InP, cadmium-hydrogen pair (Cd_In–H_i), charge 0, C3v symmetry, further mode above the host's phonon bands: the highest of 2, largest on a P with 1 Cd and 3 In as neighbours / DFT-r2SCAN / harmonic vibrational wavenumber: 354 cm^-1
GaN, oxygen-fluorine pair (O_N–F_i), charge 0, Cs symmetry, local vibrational mode: the 3rd highest of 5, mainly a stretch of Ga-F, in a phonon gap / HSE06 at r2SCAN's lattice (remark: its lab check passed, but had no case like this) / harmonic vibrational frequency (72-site supercell, single k-point): 451 cm^-1
GaSb, beryllium-hydrogen pair (Be_Ga–H_i), charge 0, C3v symmetry, local vibrational mode: the highest of 4, mainly a stretch of Sb-H / HSE06 at r2SCAN's lattice (remark: rough, as the stretch pulls hard on its neighbours) / harmonic vibrational frequency (64-site supercell, single k-point): 1780 cm^-1
hydroxylated α-Al2O3(0001), with 15.3 bridging OH per nm², band of the O-H stretch of hydrogen-bonded OH bonded to two Al (the highest in wavenumber of 4 such; one mode per cell) at the reacting site after the step O-H* + (O)2HfCl2* → (O)3HfCl* + HCl (earlier: HfCl4 binds at O-H and loses Cl as HCl, then the grafted group loses Cl as HCl to another O-H), 1.4 nm² cell / rev-vdW-DF2 (remark: such values missed their lab check in r2SCAN+rVV10; the product may have lower forms) / ω_harm: 3699 cm^-1